Relaxed structures from a DFT study of S at the Σ11 (113)[1-10] symmetric tilt grain boundary in fcc Ag

They can include metastable forms and reference structures, such as a clean host or a free molecule. Learned potentials proposed many of the starting structures, and made any amorphous part.

A slab (Ag110S), relaxed in r2SCAN with the first 15 atoms held:
111
Lattice="7.2568 4.8136 0 -7.2568 4.8136 0 0 0 38.93" pbc="T T F"
Ag -5.083 5.06 18.712
Ag -2.18 5.059 18.712
Ag 0.723 5.059 18.712
Ag 3.626 5.059 18.712
Ag 6.528 5.059 18.712
Ag -2.18 2.446 20.096
Ag 0.723 2.446 20.096
Ag 3.626 2.447 20.096
Ag -0.729 7.26 20.096
Ag 2.174 7.26 20.096
Ag -5.083 5.065 21.46
Ag -2.18 5.065 21.46
Ag 0.723 5.065 21.46
Ag 3.626 5.065 21.46
Ag 6.528 5.065 21.46
S 2.173 3.794 5.25
Ag -2.221 2.408 6.537
Ag 0.611 2.369 6.453
Ag -3.52 7.183 6.453
Ag -0.688 7.221 6.537
Ag 2.174 7.262 6.506
Ag -6.533 4.609 7.629
Ag -3.633 4.609 7.629
Ag -0.763 4.612 7.636
Ag 5.111 4.612 7.636
Ag 2.174 4.66 7.597
Ag -0.723 1.954 8.891
Ag 2.174 1.968 8.878
Ag -2.186 6.768 8.891
Ag 0.729 6.782 8.925
Ag 3.619 6.782 8.925
Ag -5.083 4.184 10.139
Ag -2.17 4.162 10.147
Ag 0.73 4.17 10.102
Ag 3.618 4.17 10.102
Ag -0.739 8.976 10.147
Ag -2.178 1.55 11.365
Ag 0.72 1.561 11.353
Ag -3.628 6.375 11.353
Ag -0.73 6.364 11.365
Ag 2.174 6.364 11.368
Ag -3.632 3.742 12.601
Ag -0.718 3.741 12.606
Ag 2.174 3.743 12.593
Ag 5.067 3.741 12.606
Ag 0.723 8.556 12.601
Ag -0.727 1.114 13.82
Ag -5.083 5.932 13.816
Ag -2.182 5.927 13.82
Ag 0.723 5.929 13.822
Ag 3.625 5.929 13.822
Ag -2.179 3.293 15.073
Ag 0.726 3.296 15.081
Ag 3.623 3.296 15.081
Ag -0.729 8.107 15.072
Ag 2.174 8.11 15.078
Ag 0.722 0.676 16.272
Ag -3.631 5.49 16.272
Ag -0.729 5.49 16.275
Ag 2.174 5.49 16.277
Ag 5.077 5.49 16.275
Ag -3.631 2.858 17.572
Ag -0.73 2.859 17.569
Ag 2.174 2.855 17.57
Ag -2.178 7.672 17.569
Ag 0.723 7.672 17.572
Ag -3.632 2.868 22.611
Ag -0.729 2.868 22.611
Ag 2.174 2.868 22.609
Ag -2.179 7.682 22.611
Ag 0.723 7.682 22.611
Ag 0.723 0.688 23.897
Ag -3.632 5.501 23.897
Ag -0.729 5.501 23.898
Ag 2.174 5.5 23.899
Ag 5.077 5.501 23.898
Ag -2.181 3.31 25.104
Ag 0.722 3.309 25.102
Ag 3.626 3.309 25.102
Ag -0.728 8.123 25.104
Ag 2.174 8.124 25.103
Ag -0.728 1.13 26.353
Ag -5.083 5.943 26.351
Ag -2.181 5.943 26.352
Ag 0.722 5.944 26.352
Ag 3.626 5.944 26.352
Ag -3.633 3.752 27.575
Ag -0.728 3.752 27.574
Ag 2.174 3.751 27.573
Ag 5.076 3.752 27.574
Ag 0.723 8.566 27.575
Ag -2.18 1.559 28.817
Ag 0.723 1.558 28.817
Ag -3.632 6.371 28.817
Ag -0.729 6.372 28.817
Ag 2.174 6.372 28.817
Ag -5.083 4.16 30.029
Ag -2.181 4.161 30.027
Ag 0.722 4.16 30.027
Ag 3.626 4.16 30.027
Ag -0.729 8.975 30.027
Ag -0.729 2.004 31.33
Ag 2.174 2.002 31.329
Ag -2.181 6.817 31.33
Ag 0.722 6.817 31.33
Ag 3.625 6.817 31.33
Ag -6.535 4.623 32.403
Ag -3.631 4.623 32.403
Ag -0.73 4.623 32.402
Ag 2.174 4.623 32.4
Ag 5.077 4.623 32.402
